Calculations on the reaction [C2H3O2]* + Ru(acac)3 → acac* + [C2H3O2]Ru(acac)2 (Ru(acac)3 = tris(acetylacetonato)ruthenium) at a full inhibitor layer of acetic acid (bound by AcOH + NH2* → C2H3O2* + NH3; 4.3 per nm²) on a-Si3N4 with 4.3 NH2/nm² and 4.3 NH/nm² (1.16 nm² cell, gas at 10 Pa) with transition-state theory on HSE06-D3(BJ)//r2SCAN+rVV10 (remark: not checked against measurements; crowded by its periodic images; from a constrained structure, not a true saddle; its edge-sharing tetrahedra may be unusually reactive; one patch of a glass that a learned potential made; the slab has a lower form; with estimated vibrations) yield a common logarithm of the forward reaction rate coefficient (per second, from the adsorbed state) at 250 °C of -31.9. Calculations on the reaction Ru(CO)3(tmm·H)* + H2 → RuH(CO)3(tmm·H)* + H* (with that H on an atom that held the fragment) on a-SiO2 (4.1 OH/nm²) after the reaction O-H* + Ru(tmm)(CO)3 → O-Ru(CO)3(tmm·H)* (1.45 nm² cell, gas at 10 Pa) with transition-state theory on rev-vdW-DF2//r2SCAN+rVV10 (remark: not checked against measurements; one patch of a glass that a learned potential made; the slab has a lower form; with estimated vibrations) yield a common logarithm of the forward reaction rate coefficient (per second, from the adsorbed state) at 250 °C of -1.1. With transition-state theory on ωB97M-V//r2SCAN+rVV10, we obtain for the reaction [C2H3O2]* + MoO2Br2 → Br* + [C2H3O2]MoO2Br* at a full inhibitor layer of acetic acid (bound by AcOH + OH* → C2H3O2* + H2O; 5.4 per nm²) on amorphous Al2O3 with 7.2 OH per nm² (1.11 nm² cell, gas at 10 Pa) (remark: not checked against measurements; from a constrained structure, not a true saddle; one patch of a glass that a learned potential made; the reference layer relaxed to a lower form; the slab has a lower form; with estimated vibrations) a common logarithm of the forward reaction rate coefficient (per second, from the adsorbed state) at 400 °C of 2.0. With transition-state theory on ωB97M-V//r2SCAN+rVV10, we obtain for the reaction Ge-H* + Ge2H6 → Ge-GeH3* + GeH4 on hydrogen-passivated Si0.5Ge0.5(100)-(2×1) surface with a single H on every dimer atom (1.22 nm² cell, gas at 10 Pa) (remark: r2SCAN+rVV10 missed its lab check on sticking probabilities; one random arrangement of the alloy; with estimated vibrations) a common logarithm of the forward reaction rate coefficient (per second, from the adsorbed state) at 250 °C of -13.4. With transition-state theory on HSE06-D3(BJ)//r2SCAN+rVV10, we obtain for the reaction O-H* + Ru(chd)(CO)3 → O-Ru(CO)3(chd·H)* (Ru(chd)(CO)3 = tricarbonyl(1,3-cyclohexadiene)ruthenium) on hydroxylated m-ZrO2(-111) with 4.5 × 10¹⁴ bridging OH/cm² (1.33 nm² cell, gas at 10 Pa) (remark: r2SCAN+rVV10 missed its lab check on sticking probabilities; a lower path may exist; with estimated vibrations) a common logarithm of the forward reaction rate coefficient (per second, from the adsorbed state) at 250 °C of -9.4. With transition-state theory on rev-vdW-DF2//r2SCAN+rVV10, we obtain for the reaction Ru(EtCp)2 → Ru(EtCp)* + EtCp* (Ru(EtCp)2 = bis(ethylcyclopentadienyl)ruthenium) at a full inhibitor layer of butylamine (bound by BuNH2 → C4H10N* + ½ H2; 6.1 per nm²) on clean Cu(111) surface (1.48 nm² cell, gas at 10 Pa) (remark: not checked against measurements; a surface atom is drawn up, over an unknown barrier; from a constrained structure, not a true saddle; its electronic state is in doubt; with estimated vibrations) a common logarithm of the forward reaction rate coefficient (per second, from the adsorbed state) at 250 °C of -26.8. Calculations on the reaction [C6H17N2Si]* + Ru(tmm)(CO)3 → [C6H17N2Si]Ru(tmm)(CO)2* + CO (Ru(tmm)(CO)3 = tricarbonyl(trimethylenemethane)ruthenium) at a full inhibitor layer of bis(dimethylamino)dimethylsilane (bound by SiMe2(NMe2)2 → SiC6H17N2* + ½ H2; 1.9 per nm²) on clean Ru(0001) surface (1.57 nm² cell, gas at 10 Pa) with transition-state theory on optB88-vdW//r2SCAN+rVV10 (remark: not checked against measurements; an unconfirmed saddle; with estimated vibrations) yield a common logarithm of the forward reaction rate coefficient (per second, from the adsorbed state) at 250 °C of -4.9. With transition-state theory on rev-vdW-DF2//r2SCAN+rVV10, we obtain for the reaction O-H* + Hf(MeCp)2Me(OMe) → O-Hf(MeCp)2(OMe)* + CH4 (Hf(MeCp)2Me(OMe) = methoxo(methyl)bis(methylcyclopentadienyl)hafnium) at a full inhibitor layer of acetylacetone (enol) (bound by Hacac + OH* → C5H7O2* + H2O; 3.3 per nm²) on a-HfO2 slab with 6.7 surface OH per nm² (1.19 nm² cell, gas at 10 Pa) (remark: not checked against measurements; a higher saddle may lie on the way; a spectator ligand has slipped on or left its metal; a surface atom is drawn up, over an unknown barrier; an unconfirmed saddle; one patch of a glass that a learned potential made; with estimated vibrations) a common logarithm of the forward reaction rate coefficient (per second, from the adsorbed state) at 250 °C of -15.8. With transition-state theory on optB88-vdW//r2SCAN+rVV10, we obtain for the reaction MoCl5 → MoCl4* + Cl* at a full inhibitor layer of acetic acid (bound by AcOH → C2H3O2* + ½ H2; 7.4 per nm²) on clean W(110) surface (1.48 nm² cell, gas at 10 Pa) (remark: not checked against measurements; each molecule is taken to wait as the bound ion; from a constrained structure, not a true saddle; the adsorbed precursor is ionized, so this holds only at about one per cell; the inhibitors move aside, over an unknown barrier; with estimated vibrations) a common logarithm of the forward reaction rate coefficient (per second, from the adsorbed state) at 400 °C of -20.6. Calculations on the reaction WCl5 → WCl4* + Cl* at a full inhibitor layer of acetic acid (bound by AcOH → C2H3O2* + ½ H2; 5.6 per nm²) on bare TiN(100) (1.78 nm² cell, gas at 10 Pa) with transition-state theory on rev-vdW-DF2//r2SCAN+rVV10 (remark: not checked against measurements; a higher saddle may lie on the way; each molecule is taken to wait as the bound ion; the adsorbed precursor is ionized, so this holds only at about one per cell; with estimated vibrations) yield a common logarithm of the forward reaction rate coefficient (per second, from the adsorbed state) at 400 °C of -11.4. With transition-state theory on optB88-vdW//r2SCAN+rVV10, we obtain for the reaction [C2H3O2]* + MoCl5 → Cl* + [C2H3O2]MoCl4* at a full inhibitor layer of acetic acid (bound by AcOH + OH* → C2H3O2* + H2O; 3.9 per nm²), less one molecule per cell, on amorphous Ta2O5 with 4.7 OH per nm² (1.27 nm² cell, gas at 10 Pa) (remark: not checked against measurements; a higher saddle may lie on the way; an unconfirmed saddle; one patch of a glass that a learned potential made; other bonds change too; the slab has a lower form; with estimated vibrations) a common logarithm of the forward reaction rate coefficient (per second, from the adsorbed state) at 400 °C of 9.3.